Computed values

- (10$\bar{1}$3) grain boundary in Ru with C at interstitial site 2 and a vacancy at the expanded site: PET-MAD (a learned potential) segregation energy per defect -0.0494 eV, boundary energy 2.17 J/m², excess volume 0.797 Å
- oxygen on a monolayer of Tc on Re on Ru(0001): r2SCAN (our DFT code, free layers: 2, k points: 12, layers: 4, spin orbit: False) O adsorption energy at 1/4 ML -3.91 eV, O adsorption energy from 1/4 to 1/2 ML -3.63 eV, O adsorption energy from 1/2 to 1 ML -3.13 eV, change in work function at 1/4 ML 0.31 eV, upright O vibration at 1/4 ML 542 cm⁻¹
- O on the Pt(111) surface under +2% strain following a 10 L O$_{2}$ exposure at 450 K: r2SCAN (VASP) adsorption energy of the last O atoms -1.44 eV, mean O adsorption energy -1.40 eV
- P substituting for Ge in the amorphous layer at the Ti$_{0.33}$(Si,Ge)0.67/Si$_{0.5}$Ge$_{0.5}$ interface (site 4, coordinated by 2 Ti, 3 Ge and 1 Si, sample 4): PET-MAD (a learned potential, unrelaxed) segregation energy from the bulk -0.104 eV
- a Σ17(410) grain boundary in Co, second form, with B in hole 1 and S in hole 2: PET-OMATPES (a learned potential) segregation energy per defect -1.42 eV, boundary energy -0.0619 J/m², excess volume 0.701 Å
- Ga_Si at the a-Ti$_{0.50}$Si$_{0.50}$/Si contact (plane 4, site 1, 4 Si neighbours, sample 3): PET-MAD (a learned potential, unrelaxed) segregation energy from the bulk -0.215 eV
- P_Si at the a-Ti$_{0.50}$Si$_{0.50}$/Si interface (wide sample 6, layer 1, site 5, nearest neighbors: 1 Ti, 4 Si): r2SCAN (VASP, relaxed) segregation energy from the bulk -0.443 eV, shift of the electron barrier -0.0514 eV, volume added by the dopant -4.04 Å³
- a Σ7 twist (111) grain boundary in Cu, second form, with its tight atom taken out: PET-MAD (a learned potential) segregation energy per defect 0.0230 eV, boundary energy 1.16 J/m², excess volume 0.494 Å
- oxygen diffusion along O–Si⁴⁺–O around site 12 in model B of the Si(001)/SiO$_{2}$ interface (Si–O–Si bond angles of 138° and 133°) at an applied strain of +2.0%: HSE06 hybrid DFT formation energy relative to the atom in crystalline Si 4.76 eV, energy change in the hop -0.468 eV, migration barrier 1.44 eV
- Cu Σ5(310) GB + 2 O_i (sites 1, 2) + C_i (site 3): PET-MAD (a learned potential) segregation energy per defect -0.867 eV, boundary energy -1.12 J/m², excess volume 1.60 Å
- Sb for Si in plane 3 (site 1, with 4 Si as neighbours) at a contact of amorphous Ni0.50Si0.50 on Si, sample 1: a tunnelling model on HSE06 (our DFT code, unrelaxed) log10 of the contact resistivity in Ω cm² -9.41
- O→O hop of S across Si⁴⁺ at the (001) Si/SiO$_{2}$ interface (model A, site 30, θ(Si–O–Si) = 161°, 154°): PET-MAD (a learned potential) formation energy relative to the atom in crystalline Si 2.16 eV, migration barrier 1.41 eV